Crystal; Space group; Case; Functional; Remark; Result
monoclinic Hf2TeS6; No. 12; Ni substitutional on Hf; DD-RSH-CAM; further charges may be stable; "transition level above valence band (-1/-2) 0.05 eV; transition level below conduction band (-1/-2) 1.80 eV"
monoclinic La2ZnPdO6; No. 14; Al substitutional on Zn; HSE06; further charges may be stable; "transition level above valence band (+1/0) 2.19 eV; transition level below conduction band (+1/0) 0.75 eV"